DFT results

* Si(100) 2×1 with both atoms of every dimer bearing one H, etch step (*Si)SiCl3 + HCl(g) → *SiH + SiCl4(g) (HCl breaking the last Si-Si back bond; once the site has reacted with 2 HCl), in-plane supercell area: 1.18 nm2: r²SCAN+rVV10 (remark: other bonds change too) bond length of the newly formed Si–H bond in the product state 1.48 Å